amorphous SiO2 network, one NH3 molecule, lowest-energy interstitial site of one cell, centre 2.28 Å from the nearest pristine host atom, shortest contact with the host N···Si 2.03 Å, static configuration by r²SCAN+rVV10 (remark: a learned potential made the glass) -> highest harmonic vibrational wavenumber of the guest in the rigid glass 3530 cm-1, harmonic wavenumber ν̃ of the 2nd highest guest mode in a rigid glass matrix 3510 cm-1, 3rd highest harmonic frequency of the guest (host atoms fixed) 3400 cm-1, harmonic vibrational frequency of the guest's 4th highest mode with the glass atoms frozen 1640 cm-1, harmonic vibrational frequency of the guest's 5th highest mode with the glass atoms frozen 1620 cm-1, harmonic vibrational frequency of the guest's 6th highest mode with the glass atoms frozen 1290 cm-1
porous organosilicate glass (SiCOH) with two methyl groups to three Si (modelled as Si27C18O45H54), one Xe atom, at one cell's lowest site, centred 2.95 Å from the nearest atom of the undisturbed glass, closest contact Xe to H 3.23 Å, at rest by r²SCAN+rVV10 (remark: the glass is a bond-switching model) -> highest harmonic vibrational wavenumber of the guest in the rigid glass 40 cm-1, harmonic wavenumber ν̃ of the 2nd highest guest mode in a rigid glass matrix 30 cm-1, 3rd highest harmonic frequency of the guest (host atoms fixed) 20 cm-1